Relaxed structures from a DFT study of WCl5 adsorbed on Ge(100)-(2×1), with one H on each dimer atom

They can include metastable forms and reference structures, such as a clean host or a free molecule. Learned potentials proposed many of the starting structures, and made any amorphous part.

A slab (Cl5Ge56H24W, net moment 1 μB), relaxed in r2SCAN+rVV10 with the first 32 atoms held:
86
Lattice="11.3135 0 0 0 11.3135 0 0 0 32" pbc="T T F"
H 3.677 0.849 5.007
H 9.331 0.846 5
H 4.808 1.98 5.007
H 10.467 1.982 5
H 0.846 3.674 5
H 6.505 3.677 5.007
H 1.982 4.811 5
H 7.637 4.808 5.007
H 3.674 6.503 5
H 9.334 6.505 5.007
H 4.811 7.639 5
H 10.465 7.637 5.007
H 0.849 9.334 5.007
H 6.503 9.331 5
H 1.98 10.465 5.007
H 7.639 10.467 5
Ge 2.828 0 5.937
Ge 8.485 0 5.937
Ge 0 2.828 5.937
Ge 5.657 2.828 5.937
Ge 2.828 5.657 5.937
Ge 8.485 5.657 5.937
Ge 0 8.485 5.937
Ge 5.657 8.485 5.937
Ge 1.414 1.414 7.352
Ge 7.071 1.414 7.352
Ge 4.243 4.243 7.352
Ge 9.899 4.243 7.352
Ge 1.414 7.071 7.352
Ge 7.071 7.071 7.352
Ge 4.243 9.899 7.352
Ge 9.899 9.899 7.352
Ge 11.292 0.022 8.759
Ge 8.507 2.806 8.761
Ge 2.807 2.85 8.752
Ge 0.022 5.633 8.758
Ge 5.634 5.68 8.76
Ge 2.849 8.465 8.761
Ge 8.464 8.506 8.753
Ge 5.681 11.291 8.758
Ge 4.234 1.409 10.078
Ge 7.07 4.243 10.088
Ge 9.904 7.078 10.079
Ge 1.412 9.902 10.088
Ge 1.416 4.237 10.249
Ge 7.077 9.896 10.249
Ge 9.9 1.413 10.258
Ge 4.242 7.072 10.257
Ge 5.641 2.829 11.44
Ge 8.486 5.67 11.443
Ge 2.823 0.005 11.451
Ge 11.308 8.492 11.451
Ge 0.017 2.814 11.716
Ge 2.82 5.654 11.708
Ge 5.659 8.494 11.71
Ge 8.499 11.296 11.715
Ge 1.498 1.323 13.03
Ge 6.958 1.444 12.982
Ge 4.302 4.153 13.004
Ge 9.87 4.354 12.987
Ge 7.16 7.01 13.005
Ge 1.329 7.151 12.993
Ge 9.991 9.817 13.031
Ge 4.163 9.986 12.996
Ge 7.902 3.41 14.055
Ge 6.148 5.164 14.248
Ge 2.313 9.001 14.248
Ge 5.107 0.524 14.289
Ge 3.354 2.298 14.288
Ge 10.793 6.207 14.289
Ge 9.017 7.958 14.288
Ge 0.552 10.763 14.287
H 8.282 2.99 15.551
H 5.5 0.127 15.715
H 2.984 2.687 15.727
H 5.856 5.455 15.725
H 11.196 5.817 15.714
H 8.628 8.328 15.727
H 2.702 8.61 15.684
H 0.217 11.101 15.741
Cl 8.615 0.412 16.205
Cl 10.928 2.712 16.241
W 8.869 2.444 17.28
Cl 8.832 4.735 17.515
Cl 6.584 2.51 17.604
Cl 9.56 1.684 19.256

A slab (Cl5Ge56H24W, net moment 1 μB), relaxed in r2SCAN+rVV10 with the first 32 atoms held:
86
Lattice="11.3135 0 0 0 11.3135 0 0 0 32" pbc="T T F"
H 3.677 0.849 5.007
H 9.331 0.846 5
H 4.808 1.98 5.007
H 10.467 1.982 5
H 0.846 3.674 5
H 6.505 3.677 5.007
H 1.982 4.811 5
H 7.637 4.808 5.007
H 3.674 6.503 5
H 9.334 6.505 5.007
H 4.811 7.639 5
H 10.465 7.637 5.007
H 0.849 9.334 5.007
H 6.503 9.331 5
H 1.98 10.465 5.007
H 7.639 10.467 5
Ge 2.828 0 5.937
Ge 8.485 0 5.937
Ge 0 2.828 5.937
Ge 5.657 2.828 5.937
Ge 2.828 5.657 5.937
Ge 8.485 5.657 5.937
Ge 0 8.485 5.937
Ge 5.657 8.485 5.937
Ge 1.414 1.414 7.352
Ge 7.071 1.414 7.352
Ge 4.243 4.243 7.352
Ge 9.899 4.243 7.352
Ge 1.414 7.071 7.352
Ge 7.071 7.071 7.352
Ge 4.243 9.899 7.352
Ge 9.899 9.899 7.352
Ge 11.292 0.021 8.762
Ge 8.508 2.804 8.759
Ge 2.806 2.852 8.759
Ge 0.024 5.634 8.751
Ge 5.634 5.679 8.761
Ge 2.848 8.464 8.759
Ge 8.461 8.508 8.759
Ge 5.678 11.294 8.753
Ge 4.238 1.407 10.081
Ge 7.07 4.239 10.086
Ge 9.912 7.076 10.074
Ge 1.415 9.898 10.09
Ge 7.068 9.907 10.25
Ge 9.898 1.414 10.259
Ge 1.409 4.244 10.251
Ge 4.238 7.071 10.256
Ge 5.655 2.817 11.445
Ge 8.507 5.652 11.428
Ge 0.002 8.483 11.454
Ge 2.834 11.306 11.453
Ge 0.005 2.827 11.716
Ge 2.807 5.668 11.713
Ge 5.643 8.505 11.705
Ge 8.482 11.311 11.719
Ge 1.499 1.328 13
Ge 6.977 1.483 13.015
Ge 4.267 4.13 12.986
Ge 9.83 4.331 13.008
Ge 7.184 7.033 12.951
Ge 1.327 7.161 13.027
Ge 9.979 9.814 13.006
Ge 4.157 9.983 13.029
Ge 6.224 5.092 14.059
Ge 5.124 0.526 14.298
Ge 3.347 2.277 14.293
Ge 7.98 3.335 14.264
Ge 10.778 6.191 14.287
Ge 9.015 7.959 14.282
Ge 2.291 9.023 14.288
Ge 0.525 10.787 14.261
H 5.805 5.723 15.466
H 5.509 0.15 15.735
H 2.935 2.67 15.715
H 8.283 3.035 15.736
H 11.15 5.805 15.727
H 8.598 8.346 15.706
H 2.652 8.668 15.735
H 0.14 11.176 15.698
Cl 3.284 5.714 16.228
Cl 5.386 8.103 16.9
W 5.312 5.802 17.286
Cl 5.312 3.48 17.447
Cl 7.584 5.782 17.425
Cl 4.652 6.083 19.427

A slab (Cl5Ge56H24W, net moment 1 μB), relaxed in r2SCAN+rVV10 with the first 32 atoms held:
86
Lattice="11.3135 0 0 0 11.3135 0 0 0 32" pbc="T T F"
H 3.677 0.849 5.007
H 9.331 0.846 5
H 4.808 1.98 5.007
H 10.467 1.982 5
H 0.846 3.674 5
H 6.505 3.677 5.007
H 1.982 4.811 5
H 7.637 4.808 5.007
H 3.674 6.503 5
H 9.334 6.505 5.007
H 4.811 7.639 5
H 10.465 7.637 5.007
H 0.849 9.334 5.007
H 6.503 9.331 5
H 1.98 10.465 5.007
H 7.639 10.467 5
Ge 2.828 0 5.937
Ge 8.485 0 5.937
Ge 0 2.828 5.937
Ge 5.657 2.828 5.937
Ge 2.828 5.657 5.937
Ge 8.485 5.657 5.937
Ge 0 8.485 5.937
Ge 5.657 8.485 5.937
Ge 1.414 1.414 7.352
Ge 7.071 1.414 7.352
Ge 4.243 4.243 7.352
Ge 9.899 4.243 7.352
Ge 1.414 7.071 7.352
Ge 7.071 7.071 7.352
Ge 4.243 9.899 7.352
Ge 9.899 9.899 7.352
Ge 11.289 0.021 8.76
Ge 2.806 2.85 8.761
Ge 8.506 2.804 8.76
Ge 0.021 5.636 8.761
Ge 5.636 5.68 8.76
Ge 2.852 8.464 8.759
Ge 8.463 8.509 8.764
Ge 5.68 11.292 8.764
Ge 4.243 1.415 10.089
Ge 7.07 4.241 10.082
Ge 9.9 7.073 10.089
Ge 1.414 9.898 10.082
Ge 9.888 1.402 10.256
Ge 1.412 4.241 10.254
Ge 4.251 7.08 10.252
Ge 7.075 9.905 10.263
Ge 8.482 5.655 11.446
Ge 2.827 11.31 11.449
Ge 5.661 2.828 11.452
Ge 0.001 8.491 11.45
Ge 11.302 2.817 11.708
Ge 2.835 5.664 11.704
Ge 5.663 8.494 11.729
Ge 8.481 11.311 11.749
Ge 1.481 1.327 12.995
Ge 6.98 1.505 13.034
Ge 4.324 4.173 12.991
Ge 9.811 4.31 12.993
Ge 7.16 6.99 13.01
Ge 1.346 7.154 12.991
Ge 9.988 9.807 13.031
Ge 4.163 9.992 13.016
Ge 3.329 2.325 14.242
Ge 10.811 6.157 14.237
Ge 5.086 0.567 14.273
Ge 7.948 3.375 14.283
Ge 6.181 5.135 14.267
Ge 9.053 7.91 14.259
Ge 2.305 9.011 14.27
Ge 0.542 10.777 14.285
H 5.38 0.238 15.737
H 2.947 2.708 15.681
H 8.33 3.026 15.727
H 5.792 5.519 15.704
H 11.19 5.779 15.679
H 8.723 8.203 15.723
H 2.687 8.621 15.707
H 0.193 11.165 15.729
Cl 8.356 11.201 15.83
Cl 6.209 9.019 16.914
W 7.74 10.324 17.922
Cl 9.855 9.678 18.253
Cl 7.012 1.049 18.494
Cl 7.112 9.482 19.974
